DFT results

With r2SCAN+D4, we obtain for MgCd4HgTe6 (Cm) a theoretical widest gap near the Fermi level of 1.051 eV and a theoretical gap between filled and empty levels of 1.051 eV.

Calculations on Er substituting for Hf (site 1 of 2) in Hf2GeSiO8 (Cmm2) (1 in 8) with HSEsol (remark: doubtful) yield a theoretical widest gap near the Fermi level of 4.107 eV.

With mBJ, we obtain for Zn2Si2P3As (C2, no. 5) a theoretical widest gap near the Fermi level of 1.948 eV and a theoretical gap between filled and empty levels of 1.948 eV.

Calculations on a neutral In vacancy (site 1 of 4) in In4TeS3 (Pm, no. 6) (32-atom host supercell) with DFT (r2SCAN) yield a theoretical widest gap near the Fermi level of 0.917 eV and a theoretical gap between filled and empty levels of 0.000 eV.

Calculations on Li2ClBr (I-42d, no. 122) with evGW0@r2SCAN yield a theoretical widest gap near the Fermi level of 8.110 eV and a theoretical gap between filled and empty levels of 8.110 eV.

Calculations on a neutral As vacancy (site 2 of 4) in In5Ga2P3As4 (Cm, no. 8) (42-atom host supercell) with hybrid DFT (HSE06) yield a theoretical widest gap near the Fermi level of 0.218 eV and a theoretical gap between filled and empty levels of 0.000 eV.

Calculations on a neutral Y vacancy in SrYCuS3 (Cmcm, no. 63) (36-atom host supercell) with vdW-DF-cx yield a theoretical widest gap near the Fermi level of 1.430 eV and a theoretical gap between filled and empty levels of 0.000 eV.

Calculations on TiSn3S6Se2 (P3m1, no. 156) with HSE06+D3(BJ) yield a theoretical widest gap near the Fermi level of 1.023 eV and a theoretical gap between filled and empty levels of 1.023 eV.

Calculations on a Mo substitutional on Ta in TaCoSi (F-43m, no. 216) (1/8 substitution) with hybrid DFT (HSE06) yield a theoretical widest gap near the Fermi level of 1.516 eV and a theoretical gap between filled and empty levels of 0.000 eV.

With DFT (r2SCAN), we obtain for MgCd2SSe2 (P3m1, no. 156) a theoretical widest gap near the Fermi level of 0.750 eV and a theoretical gap between filled and empty levels of 0.750 eV.

Calculations on LiAgGa2S4 (I-4, no. 82) with DD-PBE0 yield a theoretical widest gap near the Fermi level of 3.279 eV and a theoretical gap between filled and empty levels of 3.279 eV.

With RS-DDH, we obtain for an In substitutional on Sr in tetragonal SrHfO3 (1/8 substitution) a theoretical widest gap near the Fermi level of 2.160 eV, a theoretical gap between filled and empty levels of 1.904 eV, a net spin moment of the cell of 1 μB and a largest spin moment on one atom of 0.326 μB. When undoped SrHfO3 (cubic perovskite, Pm-3m) is measured, the band gap is 6.1 eV.

Calculations on Sn substituting for In (site 2 of 3) in In3GaSe4 (R3m) (1 in 12) with HSE06+D3(BJ) (remark: doubtful) yield a theoretical widest gap near the Fermi level of 0.495 eV, a net spin moment of the cell of 0.250 μB and a largest spin moment on one atom of 0.041 μB.

With hybrid DFT (HSE06), we obtain for Ba2TlNbO6 (R-3, no. 148) a theoretical widest gap near the Fermi level of 3.622 eV and a theoretical gap between filled and empty levels of 3.622 eV.

Calculations on a neutral Hf antisite on the Ti site (site 3 of 3) in HfTi3O8 (Cm, no. 8) (36-atom host supercell) with hybrid DFT (HSE06) yield a theoretical widest gap near the Fermi level of 3.986 eV and a theoretical gap between filled and empty levels of 3.986 eV.

With hybrid DFT (HSE06), we obtain for P substituting for Se (site 3 of 4) in a sheet of VPtSe4 (12.5% P) a theoretical widest gap near the Fermi level of 0.788 eV, a theoretical gap between filled and empty levels of 0.788 eV, a net spin moment of the cell of 1 μB and a largest spin moment on one atom of 0.937 μB.

Calculations on a Bi substitutional on Zr in BaZrO3 (I4/mcm, no. 140) (1/8 substitution) with DD-r2SCANH (remark: doubtful) yield a theoretical widest gap near the Fermi level of 1.731 eV, a net spin moment of the cell of 0.500 μB and a largest spin moment on one atom of 0.094 μB. Experimentally, undoped BaZrO3 (cubic perovskite, Pm-3m) has a band gap of 5.3 eV.

Calculations on LiAuS2 (C2/m, no. 12) with hybrid DFT (HSE06) yield a theoretical widest gap near the Fermi level of 0.700 eV and a theoretical gap between filled and empty levels of 0.368 eV.

Calculations on a neutral C self-interstitial in CsC (P31m, no. 157) (36-atom host supercell) with DFT (PBEsol) yield a theoretical widest gap near the Fermi level of 1.528 eV and a theoretical gap between filled and empty levels of 1.528 eV.

With DFT (r2SCAN), we obtain for an Au substitutional on Sn in PbSn2Se2Te (P21, no. 4) (1/8 substitution) a theoretical widest gap near the Fermi level of 0.682 eV and a theoretical gap between filled and empty levels of 0.000 eV.

Calculations on a Br substitutional on S (site 2 of 2) in Cd4S3Se (C2/m, no. 12) (1/12 substitution) with hybrid DFT (HSE06) yield a theoretical widest gap near the Fermi level of 0.751 eV and a theoretical gap between filled and empty levels of 0.000 eV.

With r2SCAN+rVV10, we obtain for Ga substituting for Si in Sr3SiO5 (P4/ncc) (1 in 4) a theoretical widest gap near the Fermi level of 4.683 eV and a theoretical gap between filled and empty levels of 0.000 eV.

Calculations on Ba2V3O9 (P21) with M08-SO (remark: doubtful) yield a theoretical widest gap near the Fermi level of 6.940 eV.

Calculations on a neutral Pt-on-Ni antisite (site 1 of 3) in PtNi3O6 (R3) (40-atom cell) with r2SCAN+rVV10 yield a theoretical widest gap near the Fermi level of 0.544 eV and a theoretical gap between filled and empty levels of 0.544 eV.